Simulation summary

wurtzite MgTe [P63mc], (10-10) surface, 8.0 Å film by PBE => electron affinity 3.4 eV
(101̄0)-oriented hexagonal-diamond Ge surface [P6₃/mmc], H-capped slab of thickness 10.4 Å by PBEsol => electron affinity 3.6 eV
tetragonal CaSnF₂I₂ [P4mm], two-dimensional crystal, layer count 2 by LDA (remark: doubtful) => electron affinity 3.8 eV
(010)-oriented orthorhombic ScInAlN₃ surface [Imm2], 4.5 Å thin film by PBEsol => electron affinity 3.0 eV
MoTe₂, two-dimensional crystal by PBEsol => electron affinity 3.8 eV
(112̄0)-oriented rhombohedral HgZnSeTe surface [R3m], 6.5 Å thin film by r2SCAN => electron affinity 4.2 eV
(101̄0)-oriented trigonal InGa₅N₆ surface [P31m], 4.9 Å thin film by PBEsol => electron affinity 4.6 eV
WS₂, neutral sulfur vacancy (V_S) in a sheet, 36 atoms/cell by PBEsol => electron affinity 4.4 eV
monoclinic Bi₂InSbTe₆ [Cm], two-dimensional crystal, layer count 1 by PBE+D3(BJ) (remark: doubtful) => electron affinity 4.5 eV
β-GaSe [P63/mmc], sheet, 1 layer by PBE+D3 => electron affinity 3.6 eV; vs experiment: GaSe (phase not stated): electron affinity 3.35 eV
(112̄0)-oriented trigonal Cd₂PCl surface [P3m1], 4.3 Å thin film by PBEsol => electron affinity 3.8 eV
InGaP2 [P3m1], (11-20) surface, 8.0 Å film by r2SCAN => electron affinity 3.7 eV
monoclinic Sn₄Se₅S₃ [Cm], two-dimensional crystal, layer count 3 by r2SCAN+D3(BJ) (remark: doubtful) => electron affinity 5.2 eV
(001)-oriented rock-salt PbTe surface [Fm3̄m], 16.1 Å thin film by rev-vdW-DF2 => electron affinity 3.9 eV; vs experiment: PbTe (cubic, Fm-3m): electron affinity 4.6 eV (298 K)
trigonal In₂TeSe [P3m1], two-dimensional crystal, layer count 2 by HSE06@PBE => electron affinity 4.1 eV
InBiBr₆, two-dimensional crystal by PBE+D3 => electron affinity 4.4 eV